Simulation summary

Compound & Symmetry & Theory & Result \\
\hline
BCAO & R$\bar{3}$ & r2SCAN+U & number of 5p electrons per barium atom in filled states 6.0; occupied Ba 5p band center relative to the valence band maximum -11.31 eV; number of 3d electrons per cobalt atom in filled states 7.2; occupied Co 3d band center relative to the valence band maximum -2.60 eV; number of 4s electrons per arsenic atom in filled states 0.5; occupied As 4s band center relative to the valence band maximum -9.36 eV \\
Pb$_{3}$GeBr$_{6}$Cl$_{2}$ & C2/m & r2SCAN+rVV10 & number of 6s electrons per lead atom in filled states 2.0; occupied Pb 6s band center relative to the valence band maximum -6.74 eV; number of 6p electrons per lead atom in filled states 1.3; number of 4s electrons per germanium atom in filled states 2.0; occupied Ge 4s band center relative to the valence band maximum -6.09 eV; number of 4p electrons per germanium atom in filled states 1.6 \\
Li$_{2}$Ba$_{6}$Pb$_{3}$(P$_{4}$O$_{13}$)$_{2}$(P$_{2}$O$_{7}$)$_{2}$ & P$\bar{1}$ & r2SCAN meta-GGA & number of 5p electrons per barium atom in filled states 5.9; occupied Ba 5p band center relative to the valence band maximum -10.26 eV; number of 6s electrons per lead atom in filled states 1.9; occupied Pb 6s band center relative to the valence band maximum -4.95 eV; number of 6p electrons per lead atom in filled states 0.8; occupied Pb 6p band center relative to the valence band maximum -3.54 eV \\
In(NH$_{3}$)(NH$_{2}$)F$_{2}$ & P2$_{1}$/c & r2SCAN+rVV10 & number of 5s electrons per indium atom in filled states 0.6; occupied In 5s band center relative to the valence band maximum -4.82 eV; number of 5p electrons per indium atom in filled states 0.7; occupied In 5p band center relative to the valence band maximum -2.80 eV; number of 2p electrons per nitrogen atom in filled states 4.3; occupied N 2p band center relative to the valence band maximum -3.71 eV \\
LiBa$_{3}$Re$_{2}$O$_{9}$ & P$\bar{3}$m1 & r2SCAN meta-GGA & number of 5p electrons per barium atom in filled states 5.9; Ba 5p-band center vs. E$_{F}$ (occupied states) -12.69 eV; number of 5d electrons per rhenium atom in filled states 4.2; Re 5d-band center vs. E$_{F}$ (occupied states) -5.53 eV; number of 2p electrons per oxygen atom in filled states 5.0; O 2p-band center vs. E$_{F}$ (occupied states) -4.58 eV \\
Ba$_{2}$TmInSe$_{5}$ & Cmc2$_{1}$ & r2SCAN+rVV10 & number of 4p electrons per selenium atom in filled states 4.9; occupied Se 4p band center relative to the valence band maximum -1.63 eV \\
Sc$_{6}$GeS$_{5}$ & C2/m & r2SCAN meta-GGA & number of 3p electrons per sulfur atom in filled states 4.8; S 3p-band center vs. E$_{F}$ (occupied states) -5.49 eV \\
Lu3BiO3 & C2/m & r2SCAN meta-GGA & number of 5d electrons per lutetium atom in filled states 1.4; occupied Lu 5d band center relative to the valence band maximum -5.66 eV; number of 4f electrons per lutetium atom in filled states 14; occupied Lu 4f band center relative to the valence band maximum -6.08 eV; number of 6s electrons per bismuth atom in filled states 1.6; occupied Bi 6s band center relative to the valence band maximum -11.64 eV \\